DFT results

CdTiCl6 (C2), sheet, 2 layers / PET-MAD-S 1.6+D3(BJ) (machine-learned potential) / cleaving energy 0.2 J/m²
α-molybdenum trioxide, nanosheet, 2-layer-thick film / vdW-DF2 / cleaving energy 0.4 J/m²
ordered MoS1.5Se0.5 (P2_1/m), nanosheet, 2-layer-thick film / PBE+D3(BJ) / cleaving energy 0.5 J/m²
copper(I) iodide (P3m1), nanosheet, number of layers: 1 / DFT-LDA / cleaving energy 0.2 J/m²
As1 Bi1 Se1 Te2 (R3m), nanosheet, number of layers: 1 / PET-OMAD-S+D3(BJ) (machine-learned potential) / cleaving energy 0.8 J/m²
4H-tin disulfide (P6_3mc), nanosheet, 5-layer-thick film / PBE+D3(BJ) / cleaving energy 0.3 J/m²
Bi2 S1 Te2 (R-3m), nanosheet, 2-layer-thick film / PBE+D3(BJ) / cleaving energy 0.4 J/m²
SnSb2Te4 (R-3m), sheet, 2 layers / DFT-LDA / cleaving energy 0.3 J/m²
S1 Se1 W1 (R3m), nanosheet, 2-layer-thick film / MACE-MPA-0+D3(BJ) (machine-learned potential) / cleaving energy 0.5 J/m²
Ba1 Cl1 P1 Sn1 (R3m), nanosheet, 2-layer-thick film / optB88-vdW / cleaving energy 0.4 J/m²
tetragonal LaOBiS2, nanosheet, 2-layer-thick film / MACE-MPA-0+D3(BJ) (machine-learned potential) / cleaving energy 0.8 J/m²
TaSe2 (P63/mmc), sheet, 1 layer / PBE+D3(BJ) / cleaving energy 0.6 J/m²
Mo2 Te8 Ti1 W1 (Pm), nanosheet, number of layers: 1 / PBE+D3(BJ) / cleaving energy 0.7 J/m²
Se1 Ta1 Te1 (R3m), nanosheet, 3-layer-thick film / PBE+D3(BJ) / cleaving energy 0.6 J/m²
Pt1 Se1 Te1 (P3m1), nanosheet, 2-layer-thick film / PBE+D3(BJ) / cleaving energy 0.9 J/m²
Nb1 S3 Se1 Sn1 (Pm), nanosheet, 2-layer-thick film / rVV10 (remark: doubtful: it includes the strain energy of another functional's geometry) / cleaving energy 0.4 J/m²